Calculated properties

Task: estimate the MACE-MPA-0+D3(BJ) (machine-learned potential) result for a sheet of triclinic NbSe$_{2}$IBr in P$\bar{1}$ (1L).
Answer: cleavage energy 0.43 J m⁻²

Task: estimate the r2SCAN+D3(BJ) result for a sheet of rhombohedral BSe in R$\bar{3}$m (layer count 2).
Answer: cleavage energy 0.30 J m⁻²

Q: What does optPBE-vdW give for Mo substituting for Mn in L12 MnNi3 in Pm-3m (1 in 8)?
A: The density of states N(E) averaged over approximately E$_{F}$ ± 0.4 eV is 1.054 states/eV per atom, the spin polarisation near the Fermi level is 13.00 %, the total spin moment m$_{s}$ of the cell is 32.05 μB and the max. atomic spin moment m$_{s}$ is 3.277 μB.

Q: What does MACE-MPA-0 (machine-learned potential) give for orthorhombic TaTi$_{4}$Pt$_{3}$ in Cmmm (remark: doubtful: it relaxed to a cell whose proportions differ from the given one's by over 8%)?
A: The average volume per atom is 16.1 Å3/atom.

Q: What does r2SCAN+rVV10 give for N substituting for Se (site 2 of 4) in Zn2SSe in Pm (1 in 8)?
A: The substitution energy E$_{sub}$ is 3.05 eV.

Task: estimate the HISS result for the (10$\bar{1}$0) surface of hexagonal Na$_{3}$Ba$_{3}$PBi$_{2}$ in P$\bar{6}$2m (thickness t = 7.2 Å) (remark: doubtful: it includes the strain energy of another functional's geometry).
Answer: surface energy per unit area 0.62 J m⁻²

Q: What does TM give for the (11$\bar{2}$0) surface of rhombohedral SnGe$_{4}$S$_{4}$Te in R3m (thickness t = 7.8 Å)?
A: The calculated bandgap is 0.84 eV.

Q: What does DFT (r2SCAN) give for a substitutional W impurity at the Ti site in monoclinic TiPd$_{2}$Au$_{4}$ in C2/m (1 of 4 replaced)?
A: The density of states N(E) averaged over approximately E$_{F}$ ± 0.4 eV is 0.429 states/eV per atom.

Task: estimate the DFT (r2SCAN) result for the (100) surface of tetragonal Fe$_{7}$Si in I4/mmm (thickness t = 7.9 Å).
Answer: magnetization M 2.19 μB per atom

Task: estimate the DFT (r2SCAN) result for Co substituting for Ge in thortveitite-type In2Ge2O7 in C2/m (1 in 8).
Answer: lattice parameter a 6.655 Å, unit-cell parameter b 8.860 Å, cell length c 4.958 Å, mean distance between the dopant and its 4 nearest neighbours 1.778 Å and change in average atomic volume 0.076 %

Q: What does PET-OMat-S (machine-learned potential) give for a neutral B interstitial in Hf5Sn3 in P63/mcm (32-atom cell, Hf-rich)?
A: The defect formation enthalpy ΔH$_{f}$ is -2.04 eV.

Task: estimate the rVV10 result for the (11$\bar{2}$0) surface of rhombohedral PdSnSe$_{2}$ in R$\bar{3}$m (thickness t = 5.9 Å).
Answer: calculated bandgap 0.00 eV

Q: What does hybrid DFT (HSE06) give for the (11$\bar{2}$0) surface of rhombohedral KHoS$_{2}$ in R$\bar{3}$m (thickness t = 4.0 Å) (remark: not the ground state)?
A: The electron affinity is 1.94 eV.

Task: estimate the MACE-MPA-0+D3(BJ) (machine-learned potential) result for a substitutional Pb impurity at the In site in trigonal InGa$_{5}$S$_{6}$ in P3m1 (1 of 4 replaced).
Answer: substitution energy E$_{sub}$ 1.19 eV

Q: What does TASK give for cubic Cs$_{2}$PoAt$_{6}$ in Fm$\bar{3}$m?
A: The calculated smallest valence-to-conduction band gap at the same k-point is 2.131 eV.

Task: estimate the rMS-RPBEl result for tetragonal Ag$_{6}$InSb in P4/mmm.
Answer: density of states N(E) averaged over approximately E$_{F}$ ± 0.4 eV 0.273 states/eV per atom

Q: What does DFT (r2SCAN) give for the (010) surface of orthorhombic ordered W$_{0.5}$Mo$_{0.5}$Ge$_{2}$ in Cmmm (thickness t = 16.4 Å)?
A: The mean nearest-neighbour (NN) spacing is 2.656 Å, the film thickness measured between the outermost atomic centers is 14.95 Å and the smallest interatomic separation is 2.630 Å.

Task: estimate the hybrid DFT (HSE06) result for a neutral Sc vacancy (14-fold site) in Sc4O in Pm-3m (35-atom cell).
Answer: density of states N(E) averaged over approximately E$_{F}$ ± 0.4 eV 0.964 states/eV per atom

Q: What does HSE12s+SOC give for the (11-20) surface of CaAl2Si2-type BaMg2As2 in P-3m1 (6.7 Å film)?
A: The electron affinity is 2.92 eV.

Task: estimate the RPA@r2SCAN result for monoclinic VCr$_{5}$W$_{2}$ in C2.
Answer: mixing energy relative to V$_{3}$W and Cr$_{3}$W in the Immm structure -39.97 meV atom⁻¹

Q: What does DFT (r2SCAN) give for the (001) surface of SrNiSi in P213 (9.4 Å film)?
A: The vacuum work function is 3.12 eV.

Q: What does DFT (r2SCAN) give for Y2Au2Bi in P4/mbm?
A: The density of states N(E) averaged over approximately E$_{F}$ ± 0.2 eV is 0.493 states/eV per atom.

Q: What does PET-OMat-S (machine-learned potential) give for a neutral B interstitial in Y8Ru in P-62m (27-atom cell, Y-rich)?
A: The defect formation enthalpy ΔH$_{f}$ is 0.41 eV.

Task: estimate the DFT-PBEsol result for a substitutional Ge impurity at the Si site in langasite-type Ba$_{3}$Ga$_{3}$Si$_{2}$NbO$_{14}$ (1 of 4 replaced).
Answer: substitution energy E$_{sub}$ 3.55 eV